Simulation summary

Compound	Symmetry	System	Theory	Remark	Result
Ga4SSe2Te	P3m1	(0001) plane strained biaxially by -3.6%, remaining dimensions unchanged	RPBE+D3	-	elastic strain energy 25.55 meV per atom; avg. in-plane stress (+ = tension) -4.636 GPa
rutile (O2Ti)	-	ε_biax = +1.2% in the (100) plane	GFN1-xTB (tight binding)	-	elastic strain energy 2.160 meV per atom; avg. in-plane stress (+ = tension) 3.127 GPa
La2LuAlO6	R-3	-2.25% biaxial strain in the (0001) plane	PBE	doubtful	elastic strain energy 13.53 meV per atom
As2HfOs2Ti	Amm2	(100) plane strained biaxially by +1%, remaining dimensions unchanged	LDA	-	elastic strain energy 5.086 meV per atom; avg. in-plane stress (+ = tension) 5.363 GPa
Ag4Na4SSeTe2	I4mm	ε_biax = +3.6% in the (001) plane	PET-OMat-S+D3(BJ) (machine-learned potential)	-	elastic strain energy 9.764 meV per atom; avg. in-plane stress (+ = tension) 1.775 GPa
CN4Nb3V2	Amm2	(010) plane strained biaxially by +4.5%, remaining dimensions unchanged	PET-MAD-S 1.6 (machine-learned potential)	-	elastic strain energy 87.29 meV per atom; avg. in-plane stress (+ = tension) 29.21 GPa
AuNi2Sn	P4/mmm	(001) plane strained biaxially by +3.6%, remaining dimensions unchanged	PET-OMat-S (machine-learned potential)	-	elastic strain energy 32.33 meV per atom; avg. in-plane stress (+ = tension) 8.824 GPa
AgCuO4	Imma	-1% uniaxial strain along [010]	MACE-MPA-0 (machine-learned potential)	-	elastic strain energy 0.283 meV per atom; σ (uniaxial, tension positive) -0.629 GPa
BrN2ScV2	P-6m2	+3% [1-100] uniaxial strain	PET-OMat-S (machine-learned potential)	-	elastic strain energy 8.092 meV per atom; σ (uniaxial, tension positive) 6.199 GPa
N4Si2Zr	Pm	+2% [100] uniaxial strain	PBE	-	elastic strain energy 1.961 meV per atom; σ (uniaxial, tension positive) 2.574 GPa
CrSe2	P63/mmc	ε_biax = -1% in the (0001) plane	r2SCAN+rVV10	-	elastic strain energy 2.636 meV per atom; avg. in-plane stress (+ = tension) -2.223 GPa
C15b Cu4MgSn	-	+0.75% [110] uniaxial strain	PBE	-	elastic strain energy 0.310 meV per atom; σ (uniaxial, tension positive) 1.001 GPa
ScInAlGaN4	Imma	-1.6% biaxial strain in the (010) plane	PET-OMat-S (machine-learned potential)	-	elastic strain energy 7.507 meV per atom; avg. in-plane stress (+ = tension) -7.100 GPa
CoGe6Ni2	I4/mmm	ε_biax = +1% in the (001) plane	MACE-MPA-0 (machine-learned potential)	-	elastic strain energy 1.790 meV per atom; avg. in-plane stress (+ = tension) 1.792 GPa
F2H4N2Sn	C2/m	+1.5% shear deformation between [001] and [010]	MACE-MPA-0+D3(BJ) (machine-learned potential)	-	elastic strain energy -0.027 meV per atom; stress in shear -0.054 GPa
NaNO2	Imm2	-0.8% uniaxial strain along [001]	BLYP+D3(BJ)	-	elastic strain energy 0.202 meV per atom; σ (uniaxial, tension positive) -0.652 GPa
Sn2GeSe3	P-3m1	-2.25% biaxial strain in the (0001) plane, other dimensions held	PBE	-	elastic strain energy 10.41 meV per atom; avg. in-plane stress (+ = tension) -2.898 GPa
ScZnAlO4	R3m	+2% biaxial strain in the (0001) plane, other dimensions held	r2SCAN	-	elastic strain energy 10.80 meV per atom; avg. in-plane stress (+ = tension) 7.796 GPa
MoO6W	P4/nmm	(110) plane strained biaxially by +1%, remaining dimensions unchanged	PBEsol	-	elastic strain energy 2.862 meV per atom; avg. in-plane stress (+ = tension) 3.527 GPa
EuGd2O3	Imm2	+1.5% [100] uniaxial strain	MACE-MPA-0 (machine-learned potential)	-	elastic strain energy 1.114 meV per atom; σ (uniaxial, tension positive) 1.188 GPa
CaCd2P2	P-3m1	+0.8% [11-20] uniaxial strain	PBEsol	-	elastic strain energy 0.381 meV per atom; σ (uniaxial, tension positive) 0.844 GPa
HgSSeZn	P3m1	ε_biax = -0.8% in the (0001) plane	PBEsol	-	elastic strain energy 1.032 meV per atom; avg. in-plane stress (+ = tension) -0.797 GPa
AgCu2Pt	R-3m	-1.6% [0001] uniaxial strain	PET-OMAD-S (machine-learned potential)	-	elastic strain energy 2.207 meV per atom; σ (uniaxial, tension positive) -3.192 GPa
CdMnTe2	Cm	+2.4% [010] uniaxial strain	MACE-MPA-0 (machine-learned potential)	-	elastic strain energy 2.402 meV per atom; σ (uniaxial, tension positive) 0.900 GPa